DFT results

1. Tm₂Co₁₄Al₃ intermetallic (R3̄m): GGA-PBE atomic volume 12.8 Å³ per atom
2. Zr2TiCrN4 (P2/m): GGA-PBE magnetization M 0.00 μB/atom
3. CaMg₂As₂ (calcium magnesium arsenide) (P3̄m1), -0.8% equibiaxial strain in (0001): WC calculated smallest valence-to-conduction band gap at the same k-point 1.676 eV
4. TaSiCSn (Pmm2), in the GeSiCSn lattice: revPBE density of states within about 0.2 eV of the Fermi energy 0.661 states/eV per atom, average Fermi velocity 2.988 10⁵ m/s